SnPbTe2 [P4/mmm] by PBE (remark: doubtful: the cell and its end members may not have kept one structure) → energy of mixing from SnTe and PbTe in the Fm-3m structure 6.062 meV/atom
SnPb3Te4 [Pm-3m] by MACE-MPA-0 (machine-learned potential) (remark: doubtful: the cell and its end members may not have kept one structure) → energy of mixing from SnTe and PbTe in the Fm-3m structure 3.461 meV/atom